According to DFT (r2SCAN), zinc-blende aluminum phosphide [F-43m] has an electron band mass of 0.32 m₀.